Simulation summary

[r²SCAN] Ir₄Al (I4/m), (0 0 1) facet, 9.6 Å film: mean nearest-neighbour distance = 2.645 Å, z_max − z_min of the slab's atomic positions = 7.691 Å, minimum distance between any two atoms = 2.622 Å
[GGA-PBEsol] YbMn2Ge2 (I4/mmm), (100) surface, 3.9 Å film: mean nearest-neighbour distance = 2.495 Å, z_max − z_min of the slab's atomic positions = 2.580 Å, minimum distance between any two atoms = 2.381 Å
[HSE] NaLuSe2 (R-3m), (11-20) surface, 8.0 Å film: mean nearest-neighbour distance = 2.748 Å, z_max − z_min of the slab's atomic positions = 6.369 Å, minimum distance between any two atoms = 2.661 Å
[GGA-PBEsol] WIr₂Ga, film with its surfaces parallel to the (110) planes, about 10 Å thick, with Sn for the outermost Ga: mean nearest-neighbour distance = 2.598 Å, thickness between the outermost atoms = 9.304 Å, nearest-neighbour separation between a substitutional atom and the host film = 2.726 Å
[GGA-PBEsol] beta-BiFeO₃, (0 0 1) facet, 10.7 Å film (remark: not the ground state): mean nearest-neighbour distance = 1.963 Å, z_max − z_min of the slab's atomic positions = 9.784 Å, minimum distance between any two atoms = 1.817 Å
[r²SCAN] MgScRhPt (F4̄3m), (1 1 0) facet, 8.9 Å film: mean nearest-neighbour distance = 2.681 Å, z_max − z_min of the slab's atomic positions = 7.168 Å, minimum distance between any two atoms = 2.599 Å
[GGA-PBEsol] Y₃CoTe (P2₁/m), (0 1 0) facet, 7.8 Å film: mean nearest-neighbour distance = 2.609 Å, z_max − z_min of the slab's atomic positions = 6.037 Å, minimum distance between any two atoms = 2.271 Å
[HSE] In₂Ga₂S₅Se (C2), (1 0 0) facet, 9.3 Å film: mean nearest-neighbour distance = 2.295 Å, z_max − z_min of the slab's atomic positions = 8.847 Å, minimum distance between any two atoms = 2.207 Å
[GGA-PBEsol] CaMnSb2 (P4/nmm), (100) surface, 8.6 Å film (remark: not the ground state): mean nearest-neighbour distance = 2.743 Å, z_max − z_min of the slab's atomic positions = 6.590 Å, minimum distance between any two atoms = 2.484 Å
[GGA-PBEsol] PtSeTe (C2/m), (0 1 0) facet, 6.0 Å film: mean nearest-neighbour distance = 2.506 Å, z_max − z_min of the slab's atomic positions = 3.834 Å, minimum distance between any two atoms = 2.406 Å
[r²SCAN] RuCuGa₂ (P4/mmm), (1 1 0) facet, 8.8 Å film: mean nearest-neighbour distance = 2.557 Å, z_max − z_min of the slab's atomic positions = 6.824 Å, minimum distance between any two atoms = 2.497 Å
[r²SCAN] LaCo₂P₂ (P4/nmm), (1 0 0) facet, 6.0 Å film (remark: doubtful): mean nearest-neighbour distance = 2.387 Å, z_max − z_min of the slab's atomic positions = 4.490 Å, minimum distance between any two atoms = 2.176 Å
[r²SCAN] Pt3In8Ga (Pm-3m), (111) surface, 11.1 Å film: mean nearest-neighbour distance = 2.764 Å, z_max − z_min of the slab's atomic positions = 9.434 Å, minimum distance between any two atoms = 2.730 Å
[r²SCAN] PdSe (P4₂/mmc), (1 0 1) facet, 12.7 Å film: mean nearest-neighbour distance = 2.412 Å, z_max − z_min of the slab's atomic positions = 10.88 Å, minimum distance between any two atoms = 2.360 Å
[r²SCAN] CoNbGe₂ (P4/nmm), (1 0 1) facet, 13.5 Å film: mean nearest-neighbour distance = 2.479 Å, z_max − z_min of the slab's atomic positions = 13.02 Å, minimum distance between any two atoms = 2.256 Å
[r²SCAN] La2ScZn (P4mm), (110) surface, 10.0 Å film: mean nearest-neighbour distance = 3.016 Å, z_max − z_min of the slab's atomic positions = 7.916 Å, minimum distance between any two atoms = 2.737 Å
[HSE] Lu₂ZrO₅ (Cmcm), (0 1 0) facet, 10.9 Å film: mean nearest-neighbour distance = 2.065 Å, z_max − z_min of the slab's atomic positions = 9.814 Å, minimum distance between any two atoms = 1.922 Å
[r²SCAN] V₂Mo₂Al₃ (R3̄m), (0001) facet, 12.3 Å film: mean nearest-neighbour distance = 2.558 Å, z_max − z_min of the slab's atomic positions = 11.27 Å, minimum distance between any two atoms = 2.439 Å
[GGA-PBEsol] Ca₄PtAu, film with its surfaces parallel to the (001) planes, about 11 Å thick (on the ordered crystal's own axes), with Sr for the outermost Ca: mean nearest-neighbour distance = 2.880 Å, thickness between the outermost atoms = 9.975 Å, nearest-neighbour separation between a substitutional atom and the host film = 2.934 Å
[GGA-PBEsol] VCr₄Al, film with its surfaces parallel to the (101) planes, about 8 Å thick, with W for the outermost Cr: mean nearest-neighbour distance = 2.425 Å, thickness between the outermost atoms = 7.327 Å, nearest-neighbour separation between a substitutional atom and the host film = 2.318 Å
[r²SCAN] Ni2VP3 (Pmc21), (110) surface, 9.0 Å film: mean nearest-neighbour distance = 2.232 Å, z_max − z_min of the slab's atomic positions = 9.144 Å, minimum distance between any two atoms = 2.168 Å
[r²SCAN] Ti₂Pt (I4/mmm), (1 0 0) facet, 11.0 Å film: mean nearest-neighbour distance = 2.657 Å, z_max − z_min of the slab's atomic positions = 9.295 Å, minimum distance between any two atoms = 2.604 Å
[r²SCAN] Ta₅Mo₂ (I4/mmm), (1 0 0) facet, 4.8 Å film: mean nearest-neighbour distance = 2.622 Å, z_max − z_min of the slab's atomic positions = 2.968 Å, minimum distance between any two atoms = 2.369 Å
[HSE06+D3] SnPt₃S₈ (P2/m), isolated sheet, 1 layer: mean nearest-neighbour distance = 2.385 Å, thickness between the outermost atoms = 2.807 Å, a-axis lattice constant = 3.547 Å, lattice parameter b = 12.23 Å
[HSE] HgZnTe₂ (Pmn2₁), (1 0 0) facet, 8.9 Å film: mean nearest-neighbour distance = 2.661 Å, z_max − z_min of the slab's atomic positions = 7.365 Å, minimum distance between any two atoms = 2.603 Å
[r²SCAN] LaCoAl (P2₁/c), (0 1 0) facet, 8.8 Å film: mean nearest-neighbour distance = 2.364 Å, z_max − z_min of the slab's atomic positions = 7.490 Å, minimum distance between any two atoms = 2.281 Å
[r²SCAN] SrAu₂Ge₂ (P4/nmm), (1 1 0) facet, 6.7 Å film: mean nearest-neighbour distance = 2.744 Å, z_max − z_min of the slab's atomic positions = 4.773 Å, minimum distance between any two atoms = 2.565 Å
[r²SCAN] ZrRuRhGa (F4̄3m), (1 1 0) facet, 4.4 Å film: mean nearest-neighbour distance = 2.576 Å, z_max − z_min of the slab's atomic positions = 2.389 Å, minimum distance between any two atoms = 2.542 Å
[rVV10] FeCuO (P4/nmm), sheet, 1 layer (remark: not the ground state): mean nearest-neighbour distance = 2.140 Å, thickness between the outermost atoms = 6.421 Å, a-axis lattice constant = 2.756 Å
[GGA-PBEsol] Cr2AlC (R3m), (11-20) surface, 7.0 Å film: mean nearest-neighbour distance = 2.064 Å, z_max − z_min of the slab's atomic positions = 5.705 Å, minimum distance between any two atoms = 1.871 Å
[GGA-PBEsol] ZrNi₂Si, film with its surfaces parallel to the (101̄0) planes, about 10 Å thick (on the ordered crystal's own axes), with Pt for the outermost Ni: mean nearest-neighbour distance = 2.431 Å, thickness between the outermost atoms = 9.163 Å, nearest-neighbour separation between a substitutional atom and the host film = 2.417 Å
[r²SCAN] Sc₂GaTe (Cmcm), (1 1 0) facet, 8.0 Å film: mean nearest-neighbour distance = 2.777 Å, z_max − z_min of the slab's atomic positions = 7.096 Å, minimum distance between any two atoms = 2.662 Å